Simulation summary

RPBE-D3//r2SCAN+rVV10 predicts that BuNH2 adsorbed on hydroxylated monoclinic HfO2(-111), with 2.3 terminal OH and 2.3 bridging OH per nm² (coverage 0.76 per nm², intact) (remark: not checked against measurements) has an E$_{ads}$ (negative for stable adsorption) of -1.55 eV. optB88-vdW//rev-vdW-DF2 predicts that the reaction W((CH3)3CN)(N(CH3)2)* → W((CH3)3CN)* + N(CH3)2* on Si-terminated tetragonal WSi2(112) (remark: the same calculation in rev-vdW-DF2 missed its lab check) has an E$_{a}$ from the adsorbed reactant of 0.50 eV. ωB97M-V//ωB97X-D3(BJ) gives the gas-phase dissociative electron attachment e⁻ + nBuOH → nPr⁻ + CH2OH (parent molecule: 1-butanol) (remark: not checked against measurements) a thermodynamic energy threshold E$_{thr}$ at 0 K of 3.69 eV. harmonic transition-state theory on rev-vdW-DF2 gives the reaction CH3NCH* → CH2NCH* + H* on Hf/N-terminated HfN(100) (remark: this method missed its lab check on barriers; the program warned about an electronic state) a log10 k$_{fwd}$ (s⁻¹) at 200 °C of 1.1, a log10 k$_{fwd}$ (s⁻¹) at 300 °C of 3.1, a log10 k$_{fwd}$ (s⁻¹) at 400 °C of 4.6 and a log10 of the reverse rate coefficient in s⁻¹ per surface site at 300 °C, for unit coverages of the reacting species of 7.2. HSE06 gives K incorporated on the Sn sublattice (KSn) in rutile tin dioxide [P4$_{2}$/mnm] an emission linewidth at 300 K for hole capture by the -2 charge state of 0.54 eV. harmonic transition-state theory on RPBE//rev-vdW-DF2 predicts that the reaction HCO* → CO* + H* on Mo(321) has a log10 k$_{fwd}$ (s⁻¹) at 200 °C of 8.1, a log10 k$_{fwd}$ (s⁻¹) at 300 °C of 9.1, a log10 k$_{fwd}$ (s⁻¹) at 400 °C of 9.8 and a log10 of the reverse rate coefficient in s⁻¹ per surface site at 300 °C, for unit coverages of the reacting species of 3.6. RPBE gives Ni4 cluster on Cu(111) (lowest form found, unreacted with the surface) (remark: the same calculation in r2SCAN+rVV10 missed its lab check) an E$_{b}$/n relative to isolated adatoms (positive = attractive) of 0.56 eV, a detachment energy of one atom to an isolated adatom of 0.74 eV, an energy per atom above the bulk-metal reference of 0.99 eV, an average binding energy per atom of the supported cluster, free-atom reference (positive = bound) of 3.14 eV and a fragmentation energy, N → 2 + 2 atoms, both fragments adsorbed of 1.17 eV. HSE06 predicts that Cl on O's site in amorphous In-Ga oxide (In:Ga = 1:5) (at an O site originally bonded to Ga at 1.87 Å, Ga at 1.89 Å, In at 2.13 Å, Fermi level at the conduction band minimum, against ½Cl2 and ½O2) (remark: a learned potential made the glass; not checked against measurements; one site in one model; includes a lasting rearrangement of the glass) has an E$_{f}$ (q = +1) of 2.35 eV and an E$_{f}$ (q = -1) of 3.02 eV. HSE06 + transition-state theory with a kT/h prefactor gives a regular O atom near the interface of amorphous HfO2 on amorphous InGaZn4O7 (6.6 Å into the amorphous InGaZn4O7 from interface 2, total charge +1, reaction: O-H → H on another O, sought towards the channel's middle) (remark: one path at one site in one model; not checked against measurements) a log10 k_−1 (k_−1 in s⁻¹, reverse step, ZPE-corrected) at 125 °C of 9.1 and a log10 k_−1 (k_−1 in s⁻¹, reverse step, ZPE-corrected) at 400 °C of 10.9. TASK predicts that V_O near the a-ZrO$_{2}$/a-Al$_{2}$O$_{3}$ interface (5.4 Å into the amorphous ZrO2 from interface 1, at a site bonded to 3 Zr) (remark: one site in one model; a metastable level in HSE06; the same calculation in HSE06 missed its lab check) has an ε(+1/0) − E$_{VBM}$, a-ZrO$_{2}$ of 3.67 eV. PBEsol (partly with r2SCAN force constants) + T-matrix and Boltzmann transport gives Cr on Ge's site in zinc-blende GeSi [F-43m] (ordered model, neutral, 2 unpaired electrons, 1e20 defects/cm³) (remark: the same calculation in r2SCAN missed its lab check; leaves out scattering by the defect's spin or reorientation; from a small supercell, whose images affect the defect strongly; the real, disordered material conducts heat much less well) a κ$_{lat}$ at 300 K with boundary scattering (L = 20 nm) of 7.25 W m-1 K-1, a κ$_{lat}$ at 300 K with boundary scattering (L = 100 nm) of 14.7 W m-1 K-1 and a κ$_{lat}$ at 300 K with boundary scattering (L = 1000 nm) of 26.7 W m-1 K-1. DD-r2SCAN predicts that Cu incorporated on the Zn sublattice (CuZn) in zinc-blende ZnS [F$\bar{4}$3m] (in its lowest form at each charge) (remark: not checked against measurements) has an algebraically smallest eigenvalue of P$_{ij}$, the elastic dipole tensor, in the 0 charge state (positive if the crystal expands) of -3.3 eV, a middle principal value of the elastic dipole tensor P$_{ij}$ at q = 0 (positive = expands the crystal) of -0.2 eV and an elastic dipole tensor, max. principal value (q = 0, > 0 for expansion) of -0.2 eV. B2GP-PLYP-D3(BJ)//ωB97X-D3(BJ) predicts that the gas-phase ion-pair formation e⁻ + Cu(CNMe) → Cu⁺ + CNMe⁻ (as loosely held pieces) + e⁻ (CNMe: methyl isocyanide) (remark: not checked against measurements) has a thermodynamic energy threshold E$_{thr}$ at 0 K of 8.78 eV. rev-vdW-DF2 with HSE06 band edges predicts that Na incorporated on the Ta sublattice (NaTa) in B-tantalum pentoxide (with the pure elements as reservoirs) (remark: not checked against measurements) has a ΔH$_{f}$ (E$_{F}$ = E$_{VBM}$ + E$_{g}$/2) of 8.55 eV and a lowest-formation-energy charge state at midgap of -4 e. rev-vdW-DF2 gives I atom transfer from adsorbed SiICH3 to the Si-terminated Mo3Si(110) surface, leaving SiCH3* (remark: this method missed its lab check) an E$_{a}$ from the adsorbed reactant of 0.06 eV. scalar-relativistic MP2 gives a two-atom system of uncharged P and Sc in free space (lowest electronic state found, spin-unrestricted) (remark: unlike r2SCAN's) a net unpaired electron count at an internuclear distance of 0.7 Å of 4, a net unpaired electron count at an internuclear distance of 1.2 Å of 0.00 and a net unpaired electron count at an internuclear distance of 1.6 Å of 2.